First-principles data

- interstitial F in amorphous InGaZnO4, at a site where it rests at charge -1 as a fluoride ion, with F bonded to Ga at 1.93 Å, In at 2.13 Å, Fermi level at the conduction band minimum, against ½F2: HSE06 (relaxed in HSE06) (remark: a learned potential made the glass; not checked against measurements; one site in one model) ΔEf (charge -1) -3.49 eV